Computed values

Crystal; Space group; Functional; Theoretical band gap [eV]
CaPtCuGe2; I-4m2; hybrid DFT (HSE06); 0.0